compound & case & functional & remark & result \\
\hline
dimerized Si(100)-(2×1) with one terminal Si-Br bond per dimer atom & etch step (*Si)2(*SiBr)SiBr + H2O(g) → (*Si)2SiBr(OH) + *SiHBr (H2O breaking the Si-Si dimer bond), 1.18 nm² slab model & HSE06-D3(BJ)//r2SCAN+rVV10 & not checked against measurements & pre-reaction adsorption energy (negative = favorable) -0.17 eV; energy of reaction (infinitely separated reactants to product) 0.22 eV \\
α-cristobalite SiO₂(101) terminated by 4.9 non-geminal single silanol groups per nm² & reaction O-SiH(NMe2)2* + NH3 → O-SiH(NH2)(NMe2)* + HNMe2 (co-reactant's ligand exchange; following O-H* + SiH(NMe2)3 → O-SiH(NMe2)2* + HNMe2; the grafted Si is bonded to one O of the surface), lateral cell area of 1.63 nm² & ωB97M-V//r2SCAN+rVV10 & not checked against measurements & adsorption energy prior to reaction, negative for binding -0.65 eV; energy of the separated products relative to the separated reactants 0.23 eV; reaction energy from separated reactants to separated products, best site found -0.09 eV; energy change from separated reactants to products still adsorbed on the surface -0.51 eV; energy needed to release the adsorbed product into the gas phase 0.74 eV \\
H-terminated Ge(110) except at the reaction site & reaction SiH3CH3(g) → SiH3* + CH3* (dissociative adsorption) at two bonded surface atoms (bare Ge and bare Ge), lateral cell area of 1.36 nm² & HSE06-D3(BJ)//r2SCAN+rVV10 with a ωB97M-V cluster correction & not checked against measurements & adsorption energy prior to reaction, negative for binding -0.49 eV; E_rxn (product vs. separated reactants) -1.63 eV \\
Si₀.₅Ge₀.₅(100)(2×1) with one H per dimer atom & etch step (*Ge)2(*SiH)GeH + H2O(g) → (*Ge)2(*SiH)Ge(OH) + H2(g) (H2O replacing H), A = 1.22 nm² per surface cell & rev-vdW-DF2//r2SCAN+rVV10 & not checked against measurements; one random arrangement of the alloy & pre-reaction adsorption energy, negative for a bound state -0.22 eV; ΔE (separated reactants → separated products) -0.03 eV; reaction energy with products still adsorbed, relative to the separated reactants -0.10 eV; energy of the desorbed gaseous product relative to its adsorbed state 0.07 eV \\